{"compound": "Al2Mg15P64Si31Zn16", "space_group": "C2", "method": "LAK", "cell volume per atom [Å3/atom]": 20.3}
{"compound": "TeClF5", "space_group": "P1", "method": "r2SCAN+rVV10", "computed minimum direct band gap [eV]": 3.90}